According to r2SCAN+rVV10, MgSb2Se4 (Cmc21) has an energy of formation of -0.63 eV/atom.
According to r2SCAN, Ca4N2HBr (R-3m) has an energy of formation of -1.29 eV/atom.
According to r2SCAN+rVV10, BiSe2 (C2/m) has an energy of formation of -0.35 eV/atom.
According to r2SCAN, Pd7Cd4Ga6 (Im-3m) has an energy of formation of -0.45 eV/atom.
At the r2SCAN level, NiPdTe (P21/m) shows an energy of formation of -0.17 eV/atom.
At the r2SCAN level, Cu2ZnSnSe2S2 (Pmn21) shows an energy of formation of -0.52 eV/atom.
At the r2SCAN+U level, NaFeF3 (Cmcm) shows an energy of formation of -2.72 eV/atom.
At the r2SCAN level, La3Au4In7 (C2/m) shows an energy of formation of -0.69 eV/atom.
At the r2SCAN level, Sc5Co (C2/m) shows an energy of formation of -0.06 eV/atom.
According to r2SCAN, Lu7HfNb8C16 (P-1) has an energy of formation of -0.71 eV/atom.
At the r2SCAN+rVV10 level, Ho2NiSb4 (P-4m2) shows an energy of formation of -0.85 eV/atom.
At the r2SCANh level, HgZn7In16O32 (P-43m) shows an energy of formation of -1.72 eV/atom.
At the r2SCAN+rVV10 level, K2UTeO7 (P21/c) shows an energy of formation of -2.31 eV/atom.
According to HSE06, InNbO3 (C2/m) has an energy of formation of -2.14 eV/atom.
At the PBEsol level, TiSn2O4 (P42/mbc) shows an energy of formation of -2.09 eV/atom.
According to r2SCAN+rVV10, NaAlSe2 (I4/mcm) has an energy of formation of -1.21 eV/atom.
According to r2SCANh, Bi7Cd16AlSb8O48 (R3) has an energy of formation of -1.43 eV/atom.
According to r2SCAN, CaRh6Si3Sb (P-6m2) has an energy of formation of -0.80 eV/atom.
According to r2SCAN, Ca5Ir3O12 (P-62m) has an energy of formation of -2.16 eV/atom.
According to r2SCAN, MgHf2Ni9 (R-3m) has an energy of formation of -0.33 eV/atom.
According to r2SCAN, LiMgPO4 (Pnma) has an energy of formation of -2.77 eV/atom.
According to r2SCAN, Pr2Ni7P4 (Pmn21) has an energy of formation of -0.87 eV/atom.
According to r2SCAN+rVV10, Bi2VO5 (Ama2) has an energy of formation of -1.79 eV/atom.
At the r2SCAN level, ScNi2Si2 (I4/mmm) shows an energy of formation of -0.81 eV/atom.
At the r2SCAN level, Al53SbN54 (R3) shows an energy of formation of -1.56 eV/atom.
According to r2SCAN, DyHfF7 (P21) has an energy of formation of -4.28 eV/atom.
At the r2SCAN level, NeV8N8 (P-6m2) (no spin) shows an energy of formation of -0.72 eV/atom.
According to r2SCAN, SrLaGa3O7 (Cmm2) has an energy of formation of -2.68 eV/atom.
At the r2SCAN level, BaMg31Ru32P32 (Cm) (no spin) shows an energy of formation of -0.66 eV/atom.
According to r2SCAN, TiTaOs2 (Fm-3m) has an energy of formation of -0.57 eV/atom.
According to HSE06, Na(O2)2 (P2/m) has an energy of formation of -0.42 eV/atom.
At the r2SCAN level, Mn6Si2B (P-62m) shows an energy of formation of -0.31 eV/atom.